| Compound | Symmetry | Method | Result |
|---|---|---|---|
| LaBS3 | P21/m | r²SCAN shifted to the HSE06 gap | refractive index at 589 nm (at 43° from c) 2.31; refractive index at 589 nm (at 24° from a) 2.67; refractive index at 589 nm (along b) 2.73 |
| CuCoPtS4 | Imma | r²SCAN shifted to the HSE06 gap | refractive index at 589 nm (along a) 4.78; refractive index at 589 nm (along b) 4.84; refractive index at 589 nm (along c) 4.97 |